At the GGA-PBE level, InGa<sub>2</sub>AlP<sub>4</sub> [Aem2, No. 39] shows an energy of mixing from Ga3AlP4 and In3AlP4 in the Pmm2 structure of 6.984 meV/atom.